DFT results

With HSE06+D3(BJ), we obtain for Al2Se3S2 in Cm a theoretical smallest valence-to-conduction band gap at the same k-point of 2.203 eV.
Calculations on Ta₅Ga₆ in Cmmm, no. 65 with PBEsol yield an average DOS within approximately ±0.4 eV of the Fermi level of 0.441 states/eV per atom.
With HSE06+BSE, we obtain for CClF₃ in Cmc2₁, no. 36 (at p = 2 GPa) a binding energy Eb of the lowest-energy direct exciton of 3.879 eV, a spectral position of the lowest-energy bright exciton of 7.116 eV and a refractive index n at 589 nm with electron-hole interaction of 1.559.
With HSE06, we obtain for SrMgAg5 in I-4m2 a bulk elastic modulus of 56 GPa.
Calculations on SrAl2ZrO6 in R32 with LDA yield a me* of 1.41 m_e.
With r²SCAN+D3(BJ), we obtain for C₄H₈N₂Se₄ in C2/m, no. 12 a lowest optical phonon frequency at Γ (imaginary shown as negative) of 18.28 cm⁻¹.
Calculations on CdY in Pm3̄m, no. 221 (using the ZnY cell parameters) with PBEsol yield a theoretical electronic band gap of 0.00 eV.
With PBEsol, we obtain for Na₂TlPSe₄ in I4̄2m, no. 121 (using the Na₂TlPS₄ cell parameters) a theoretical electronic band gap of 1.62 eV.
With SCAN, we obtain for ordered Hf₀.₂Ti₀.₈S₂ in P3̄m1, no. 164 (under biaxial strain of -3% in the (0001) plane) an average DOS within approximately ±0.4 eV of the Fermi level of 0.156 states/eV per atom.
Calculations on PrAgAl₃ in I4mm, no. 107 with LDA+U yield a magnetization M of 0.42 Bohr magnetons per atom.
Calculations on AlBNSb in P3m1, no. 156 with rVV10 yield an average DOS within approximately ±0.4 eV of the Fermi level of 0.253 states/eV per atom.
Calculations on W3Mo2Ru3 in Pm (at 5 GPa) with r2SCAN yield an average DOS within approximately ±0.2 eV of the Fermi level of 0.931 states/eV per atom.
Calculations on Sc₂S₃ in Fddd, no. 70 (at p = 1.5 GPa) with PBEsol yield a volume per atom of 20.0 Å^3/atom.
With SevenNet-l3i5 (machine-learned potential), we obtain for KGa6 in Pm-3m an enthalpy of formation of 0.07 eV atom⁻¹.
With r2SCAN, we obtain for Y₂Fe₂In in Cmmm, no. 65 (under biaxial strain of -1.6% in the (010) plane) an average DOS within approximately ±0.2 eV of the Fermi level of 0.802 states/eV per atom, an elastic strain energy of 5.047 meV/atom and an average in-plane normal stress (+ tensile, − compressive) of -2.473 GPa.
With rVV10, we obtain for C₆H₇ClO₃ in P1, no. 1 a theoretical smallest valence-to-conduction band gap at the same k-point of 4.756 eV.